According to r²SCAN, As3 Sc4 Se1 (space group Pm-3m) has a magnetization M of 0.00 Bohr magnetons per atom. At the r²SCAN level, the (20-21) surface of ε-NbN (space group P63/mmc) shows a specific surface energy of 1.93 J/m2. According to r²SCAN, Rh2 Te1 (space group I4/mmm) has a shear modulus of elasticity of 53 GPa and an elastic modulus of 144 GPa. According to r²SCAN, B2 N1 Ti2 (space group R-3m) has a mass density of 4.88 g/cc, a cohesive energy E_c of 6.67 eV/atom and a total DOS at the Fermi energy of 0.337 per eV per atom. According to GW (G0W0 from r2SCAN), wurtzite BP has a calculated band gap of 1.91 eV. As measured, BP (phase not stated) has a band gap of 2.1 eV (indirect, approximate). According to r2SCAN+rVV10, O4 Pb1 Pt2 (space group P-1) has a shear modulus of elasticity of 60 GPa and an elastic modulus of 153 GPa. According to r²SCAN, the (100) surface of TiSn5O12 (space group Pc) has a specific surface energy of 1.39 J/m2. According to r2SCAN+rVV10, with independent particles, Ag3 Br1 Ru4 S1 Te8 (space group P21) (gap: own, wavelength: 365, period: 100, width: 30, height: 150) has a film n at 365 nm of 3.52 and a 365 nm k value of the film of 2.54. According to r²SCAN, Al7 Ga5 O16 (space group P63/mmc) has a volume of 10.7 A^3/atom. At the r²SCAN level, Gd1 O3 Sc1 (space group Pnma) shows a magnetization M of 0.00 Bohr magnetons per atom. According to Boltzmann equation in r2SCAN+rVV10, Zn2AuInSn2Te8 (space group P222) has a proportion of κ_L due to wave-like phonon tunnelling at 300 K (Boltzmann equation, r2SCAN) of 7.71 %, a r2SCAN Boltzmann-transport lattice thermal conductivity anisotropy (highest/lowest direction) at 300 K of 1.22, a r2SCAN BTE phonon thermal conductivity κ_ph in the direction of poorest heat conduction at 300 K of 0.97 W m-1 K-1, a mean fractional phonon linewidth at T = 300 K from r²SCAN Boltzmann transport calculations of 2.01 % and a direction-averaged lattice contribution to the thermal conductivity at 300 K from Boltzmann transport theory at the r2SCAN level of 1.07 W m-1 K-1. According to r²SCAN, Ru2Si (space group Pnma) has a shear modulus of elasticity of 111 GPa and an elastic modulus of 294 GPa. At the r²SCAN level, Bi2Ti2O7 (space group I-42d) shows a mass density of 7.36 g/cc, a formation energy with respect to competing phases of 25 meV atom⁻¹ and a cohesive energy E_c of 5.48 eV/atom. According to G0W0 with spin-orbit coupling, Li2I3 (space group C2/m) has a calculated band gap of 3.27 eV. At the r2SCAN+rVV10 level, Cu3 P1 S2 Se2 (space group Pmn21) shows a calculated minimum direct band gap of 0.83 eV. At the r2SCAN+rVV10 level, Ge2 Si8 Ta2 W3(20-3) (space group C2) shows a WF of 4.57 eV.